First-principles data

crystal	symmetry	system	functional	result
Ba2IrCuO6	I4/m	-	MACE-MPA-0 (machine-learned potential)	enthalpy of formation -1.67 eV/atom
AuY2P2O	C2/m, no. 12	Cl_O defect, 1 of 6 replaced	r2SCAN	cell parameter a 15.04 Å; cell length b 4.162 Å; c 9.582 Å; doped-site bond distance d_avg, averaged over the 4 nearest neighbours 2.642 Å; relative change in mean atomic volume 1.922 %